Within HSE, a near-interface O vacancy with added NH, for a-HfO2 on a-InGaZn4O7 (distance from interface 1 into the amorphous HfO2: 0.2 Å) (remark: one site in one model; the glass itself may hold the carrier; the passivant doesn't stay bonded at the defect; the defect moves or rebonds away from this site; a nearby site is lower; a lower state of another sort isn't counted; includes a wider rearrangement of the stack; an unsure charge correction; this method missed its lab check) is found to have a defect level (+6/+5) above E_V of a-InGaZn4O7 of 0.97 eV.